Compound; Space group; System; Method; Result; expt.
aluminium (Al); -; -; PBE; "lattice constant a 4.042 Å; density 2.714 g/cm³; mean distance to the nearest neighbour 2.858 Å; mean distance from Al to its 12 nearest neighbours 2.858 Å"; a = 4.05 Å, density = 2.71 g/cm³ (rolled)
PdIn2; No. 139; (0 1 0)-oriented surface, 5.5 Å film; r2SCAN; calculated band gap 0.00 eV; -
NiAg; P-6m2; -; PBEsol; formation energy 0.28 eV/atom; -
Zr6CN5; P-3m1; -; PBEsol; formation energy -1.81 eV/atom; -
indium(II) sulfide (InS); No. 58; (0 1 0)-oriented surface, 21.4 Å film; PBEsol+D3; work function 4.49 eV; -
Sr2ZnN2; I4/mmm; Sc substituting for Sr, 1 in 10; PBE; "net spin moment of the cell 0.911 μB; largest spin moment on one atom 0.077 μB"; -
SnBiSbTe4; No. 160; two-dimensional crystal, 2 layers; r²SCAN+rVV10; hole mass (harmonic mean over directions) 0.434 m_e; -
ordered InP0.5As0.5; No. 115; neutral In on the As site, 32-atom cell; PBE; "mean outward shift of the defect site's first shell of neighbours 0.117 Å; largest shift of a host atom 0.181 Å"; -